Computed values

Ag5Al3 (No. 12), V(Ag)^× (site 1 of 3), 24-site supercell by r2SCAN meta-GGA -> mean outward shift of the defect site's first shell of neighbours -0.038 Å, largest shift of a host atom 0.074 Å
rhombohedral Sb (R-3m), Ti substituting for Sb, 1 in 32 by HISS -> density of states within about 0.4 eV of the Fermi level 0.343 states/eV per atom